{"formula": "C at the Σ5 (310)[001] symmetric tilt grain boundary in fcc Cu", "case": "1.24 solute atoms per nm²", "xc": "DFT-PBEsol", "remark": "the same calculation in r2SCAN missed its lab check", "ΔE_seg of the lowest-energy segregation site vs. the most stable bulk Cu site (negative = favourable) [eV]": -0.95}